First-principles data

a bilayer of α-In2Se3 (fourfold side up) on α-In2Se3 (fourfold side down) sliding from AbBcA BaCcB to AbBcA CbAaC stacking, under a vertical pressure of 8 GPa, sites lettered from the bottom, anions in capitals
functional: r2SCAN+rVV10
remark: not checked against measurements
magnitude of the electrostatic potential step across a lone α-In2Se3 layer on this lattice: 1.364 V